r2SCAN gives RuSi (space group C2/m) a G of 121 GPa, a Young's modulus of 313 GPa, a Poisson's ratio ν of 0.30, a D_calc of 8.45 g/cm^3, a bulk modulus of 257 GPa and a universal anisotropy index A^U of 0.34. As measured, RuSi (cubic) has a density of 8.246 g/cm³. r2SCAN predicts that InPt6Pd (space group No. 123) has a 4d-projected local density of states at the Fermi level per eV per palladium atom of 0.96, a 5d-projected local density of states at the Fermi level per eV per platinum atom of 1.12, a 5s-projected local density of states at the Fermi level per eV per indium atom of 0.063 and a 5p-projected local density of states at the Fermi level per eV per indium atom of 0.13. r2SCAN gives Ru5MnNb4 (space group No. 12) an E_form of -0.2 eV per atom. r2SCAN predicts that Co5PaP2 (space group No. 71) has a mean imaginary dielectric constant ε₂ due to interband transitions at wavelengths of 800 to 2500 nm of 35.